DFT results

Ba2ZnN2 (I4/mmm, No. 139) was studied in r2SCAN+SOC, where its spin splitting of the valence band equals 0.00 meV, its valence-band linear Rashba/Dresselhaus spin-splitting coefficient equals 0.00 eV Å, its conduction-band spin splitting Δc equals 0.00 meV and its spin-splitting coefficient α for conduction electrons equals 0.00 eV Å.
Within r2SCAN+SOC, TlHSeO4 (P21/m, No. 11) is found to have a spin splitting of the valence band of 0.00 meV, a valence-band linear Rashba/Dresselhaus spin-splitting coefficient of 0.00 eV Å, a conduction-band spin splitting Δc of 0.00 meV and a spin-splitting coefficient α for conduction electrons of 0.00 eV Å.
ZrS2 (R-3m) was studied in r2SCAN+SOC, where its spin splitting of the valence band equals 0.00 meV, its valence-band linear Rashba/Dresselhaus spin-splitting coefficient equals 0.00 eV Å, its conduction-band spin splitting Δc equals 0.00 meV and its spin-splitting coefficient α for conduction electrons equals 0.00 eV Å.
Within r2SCAN+SOC, Tl4TiS4 (P21/c, No. 14) is found to have a spin splitting of the valence band of 0.00 meV, a valence-band linear Rashba/Dresselhaus spin-splitting coefficient of 0.00 eV Å, a conduction-band spin splitting Δc of 0.00 meV and a spin-splitting coefficient α for conduction electrons of 0.00 eV Å.
Li2SrGeSe4 (I-42m, No. 121) was studied in r2SCAN+SOC, where its spin splitting of the valence band equals 0.00 meV, its valence-band linear Rashba/Dresselhaus spin-splitting coefficient equals 0.10 eV Å and its conduction-band spin splitting Δc equals 0.00 meV.
LiAc2SbO6 (C2/m, No. 12) was studied in r2SCAN+SOC, where its spin splitting of the valence band equals 0.00 meV, its valence-band linear Rashba/Dresselhaus spin-splitting coefficient equals 0.00 eV Å, its conduction-band spin splitting Δc equals 0.00 meV and its spin-splitting coefficient α for conduction electrons equals 0.00 eV Å.
Within r2SCAN+SOC, C12H10CoKN10 (C2/c, No. 15) is found to have a spin splitting of the valence band of 0.00 meV, a valence-band linear Rashba/Dresselhaus spin-splitting coefficient of 0.00 eV Å, a conduction-band spin splitting Δc of 0.00 meV and a spin-splitting coefficient α for conduction electrons of 0.00 eV Å.
C12H11N3O2 (P-1, No. 2) was studied in r2SCAN+SOC, where its spin splitting of the valence band equals 0.00 meV, its valence-band linear Rashba/Dresselhaus spin-splitting coefficient equals 0.00 eV Å, its conduction-band spin splitting Δc equals 0.00 meV and its spin-splitting coefficient α for conduction electrons equals 0.00 eV Å.
Within r2SCAN+SOC, Sr4OI6 (P63mc) is found to have a spin splitting of the valence band of 0.00 meV and a conduction-band spin splitting Δc of 0.00 meV.
Within r2SCAN+SOC, C2H2N4O12 (P21/c, No. 14) is found to have a spin splitting of the valence band of 0.00 meV, a valence-band linear Rashba/Dresselhaus spin-splitting coefficient of 0.00 eV Å, a conduction-band spin splitting Δc of 0.00 meV and a spin-splitting coefficient α for conduction electrons of 0.00 eV Å.
Within r2SCAN+SOC, Fr2Mg3F8 (C2/m, No. 12) is found to have a spin splitting of the valence band of 0.00 meV, a valence-band linear Rashba/Dresselhaus spin-splitting coefficient of 0.00 eV Å, a conduction-band spin splitting Δc of 0.00 meV and a spin-splitting coefficient α for conduction electrons of 0.00 eV Å.
CaLaAsS (R3m, No. 160) was studied in r2SCAN+SOC, where its spin splitting of the valence band equals 0.00 meV, its conduction-band spin splitting Δc equals 0.00 meV and its spin-splitting coefficient α for conduction electrons equals 0.13 eV Å.
C15H10Br2O (P-1, No. 2) was studied in r2SCAN+SOC, where its spin splitting of the valence band equals 0.00 meV, its valence-band linear Rashba/Dresselhaus spin-splitting coefficient equals 0.00 eV Å, its conduction-band spin splitting Δc equals 0.00 meV and its spin-splitting coefficient α for conduction electrons equals 0.00 eV Å.
Within r2SCAN+SOC, Ba2PdO3 (Immm) is found to have a spin splitting of the valence band of 0.00 meV, a valence-band linear Rashba/Dresselhaus spin-splitting coefficient of 0.00 eV Å, a conduction-band spin splitting Δc of 0.00 meV and a spin-splitting coefficient α for conduction electrons of 0.00 eV Å.
Within r2SCAN+SOC, lithium metaarsenate (LiAsO3) (C2/c, No. 15) is found to have a spin splitting of the valence band of 0.00 meV, a valence-band linear Rashba/Dresselhaus spin-splitting coefficient of 0.00 eV Å, a conduction-band spin splitting Δc of 0.00 meV and a spin-splitting coefficient α for conduction electrons of 0.00 eV Å.
Within r2SCAN+SOC, rubidium hexafluoroarsenate (RbAsF6) (R-3, No. 148) is found to have a spin splitting of the valence band of 0.00 meV, a valence-band linear Rashba/Dresselhaus spin-splitting coefficient of 0.00 eV Å, a conduction-band spin splitting Δc of 0.00 meV and a spin-splitting coefficient α for conduction electrons of 0.00 eV Å.